First-principles data

[r2SCAN meta-GGA] BaCaTi2O6 (P4/mmm, No. 123): energy of formation = -3.43 eV per atom
[MS2] HfTa4C5 (C2/m, No. 12) (remark: doubtful: it includes the strain energy of another functional's geometry): energy of formation = -0.69 eV per atom
[PW91] Al7N2P3As2 (Imm2, No. 44): energy of formation = -0.67 eV per atom
[GGA-PBEsol] MoTi4V2N7 (R3m) (remark: doubtful: it includes the strain energy of another functional's geometry): energy of formation = -1.73 eV per atom
[PET-MAD-S 1.6 (machine-learned potential)] Si5C3 (P-43m): energy of formation = 0.14 eV per atom
[DFT-LDA] Ga3AlP3Sb (Amm2, No. 38): energy of formation = -0.32 eV per atom
[rVV10] NbW3S7Se (Pm, No. 6) (remark: doubtful: it includes the strain energy of another functional's geometry): energy of formation = -0.87 eV per atom
[rev-vdW-DF2] FeZnTe2 (P-4m2): energy of formation = -0.02 eV per atom
[PET-OMAD-S (machine-learned potential)] Hg2SSe (Cm): energy of formation = -0.19 eV per atom
[GGA-PBE] Y2Sc2InN5 (R3m, No. 160) (remark: doubtful: it includes the strain energy of another functional's geometry): energy of formation = -1.39 eV per atom
[MACE-MPA-0 (machine-learned potential)] GeSi3O8 (C2/m, No. 12): energy of formation = -2.52 eV per atom
[GGA-PBEsol] BiScO3 (Pnma, No. 62): energy of formation = -2.46 eV per atom